DFT results

Calculations on B substituting for C in Zr2AlC MAX phase (P63/mmc) (1 in 8) with LDA (remark: doubtful: it includes the strain energy of another functional's geometry) yield a ΔE_sub of 1.37 eV.
With HSE06, we obtain for the (100) surface of Zn5S4Te (I-4m2) (3.9 Å film) (remark: doubtful: the cells may differ in a second way, such as a distortion that only some of them made, so their differences needn't come from the stated change) an ionization potential of 5.47 eV.